First-principles data

Q: What does HSE give for the Au-Mn pair (Au$_\text{Si}$–Mn$_\text{i}$) in c-Si (charge -1, spin 5/2, about C3v symmetry, nucleus: Mn with 9 Si at 2.50 to 2.76 Å and 1 Au at 2.52 Å, part of the defect and with the most spin) (remark: transition-metal guests' couplings missed their lab check; sensitive to the k-mesh; rough, as it's sensitive to the k-mesh; the orbital term is left out, and may be large)?
A: The principal ⁵⁵Mn hyperfine value (smallest in size) is -42.6 MHz, the principal ⁵⁵Mn hyperfine value (middle in size) is -42.6 MHz, the principal ⁵⁵Mn hyperfine value (largest in size) is -45.1 MHz and the core-polarization part of the isotropic ⁵⁵Mn hyperfine coupling is -203 MHz.